Simulation summary

zinc blende Ga0.75Sc0.25N with Y on 12.5% of the cation sites, stress-free, one quasi-random Ga30Sc12Y6N48 cell by PBEsol (remark: the same calculation in HSE06 missed its lab check) => calculated band gap (counting any defect levels) 2.11 eV
antipolar Pbca phase of ZrO2 with Yb substituted on 6.25% of the cation sites and 1.56% of the O sites vacant for charge compensation, fully relaxed, single Zr30Yb2O63 SQS by HSE06 on r2SCAN+rVV10 geometries (remark: not checked against measurements; 4f levels left out) => calculated band gap (counting any defect levels) 4.92 eV
tetragonal Al:HfO2 (space group P42/nmc) with 12.5% Al on the cation sublattice, 3.12% compensating vacancies on the O sublattice and sequential dopant filling of adjacent cation layers perpendicular to the polar phase's c axis, Hf28Al4O62 supercell, zero stress by HSE06 (remark: not checked against measurements; the tetragonal cell is distorted, and is tetragonal only on average) => calculated band gap (counting any defect levels) 6.00 eV
TiO2 anatase, (112) layer biaxially strained by -0.5%, C2/c space group by LDA (remark: not checked against measurements) => calculated band gap 2.10 eV
Ce-doped o-HfO2 (Pca2₁) at 12.5% of the cation sites, with the dopants layered in successive adjacent cation planes perpendicular to b, Hf28Ce4O64 cell at zero stress, coherent polarization reversal via the tetragonal structure by HSE06 on r2SCAN+rVV10 geometries => calculated band gap (at the transition state) 4.05 eV
Ti-doped antipolar orthorhombic Pbca ZrO2 with 6.25% of the cation sites occupied by Ti, in-plane lattice fixed to the polar phase's (001) plane at 0% biaxial strain, most stable orientation of this phase, one Zr30Ti2O64 special quasirandom structure by PBEsol (remark: not checked against measurements) => calculated band gap (counting any defect levels) 3.03 eV
tetragonal (P42/nmc) ZrO2 with uncompensated vacancies on 4.69% of the O sites, stress-free, Zr32O61 cell by r2SCAN+rVV10 (remark: not checked against measurements) => calculated band gap (counting any defect levels) 1.17 eV
Hf0.5Zr0.5O2 (polar orthorhombic Pca2₁) doped with Mg on 6.25% of the cation sublattice and charge-balanced by vacancies on 3.12% of O sites, zero stress, single Hf15Zr15Mg2O62 SQS cell, homogeneous polarization switching with polar and spacer layers interchanged by HSE06 on r2SCAN+rVV10 geometries => calculated band gap (at the transition state) 5.43 eV
MgO in the rock-salt structure with Be occupying 2 of the 16 Mg sites in the cell, lowest arrangement found, stress-free, space group Cc by DD-PBE0 on r2SCAN+rVV10 geometries (remark: not checked against measurements) => calculated band gap 7.75 eV
5-layer stack of InSe in AbbA CaaC AbbA CaaC AbbA stacking, stacking sequence read from the bottom up, capital letters denote anions by r2SCAN+rVV10 (remark: not checked against measurements) => calculated band gap 1.10 eV
Ti-doped polar orthorhombic HfO2 (Pca2₁) with Ti on 12.5% of cation sites, fully relaxed, single Hf28Ti4O64 SQS by HSE06 (remark: not checked against measurements) => calculated band gap (counting any defect levels) 4.70 eV
polar orthorhombic (Pca21) ZrO2 with Y on 6.25% of the cation sites, Ge on 3.12% of the cation sites and compensating vacancies on 1.56% of the O sites, stress-free, one quasi-random Zr29Y2GeO63 cell by HSE06 (remark: not checked against measurements) => calculated band gap (counting any defect levels) 5.21 eV